Computed values

CaFeO3 (calcium ferrate(IV)) in #221, cell parameters taken from BaFeO3 / rVV10+U (remark: without LO-TO splitting) / maximum zone-center phonon frequency (no LO-TO splitting): 434 cm⁻¹
BaMgAl in I4/mmm / PET-OMAD-S (machine-learned potential) (remark: without LO-TO splitting) / maximum zone-center phonon frequency (no LO-TO splitting): 290 cm⁻¹
CdSiN2 in #122 / DFT-PBEsol (remark: without LO-TO splitting) / maximum zone-center phonon frequency (no LO-TO splitting): 896 cm⁻¹
Heusler Co2MnSb, P = 6 GPa / DFT-PBEsol (remark: without LO-TO splitting) / maximum zone-center phonon frequency (no LO-TO splitting): 255 cm⁻¹
K2Te5 in #12 / DFT (LDA) (remark: without LO-TO splitting) / maximum zone-center phonon frequency (no LO-TO splitting): 140 cm⁻¹
Ga3AlPAs3 in #38, (001) biaxial strain, ε = -0.75% / GFN1-xTB (tight binding) (remark: without LO-TO splitting) / maximum zone-center phonon frequency (no LO-TO splitting): 334 cm⁻¹
Sm2O2S in P-3m1 / DFT-PBEsol (remark: without LO-TO splitting) / maximum zone-center phonon frequency (no LO-TO splitting): 407 cm⁻¹
K3Na6As2P in #71, (010) biaxial strain, ε = -1.5% / DFT-PBEsol (remark: without LO-TO splitting) / maximum zone-center phonon frequency (no LO-TO splitting): 207 cm⁻¹
Co3NiAl4 in Im-3m / DFT-r2SCAN (remark: without LO-TO splitting) / maximum zone-center phonon frequency (no LO-TO splitting): 389 cm⁻¹
Na2MgSnSe4 in #82, P = 0.5 GPa / DFT-r2SCAN (remark: without LO-TO splitting) / maximum zone-center phonon frequency (no LO-TO splitting): 306 cm⁻¹
ordered Sn0.4Si0.6 in #44 / DFT-PBEsol (remark: without LO-TO splitting) / maximum zone-center phonon frequency (no LO-TO splitting): 434 cm⁻¹
BaPt2Zn2 in #139 / DFT-PBEsol (remark: without LO-TO splitting) / maximum zone-center phonon frequency (no LO-TO splitting): 173 cm⁻¹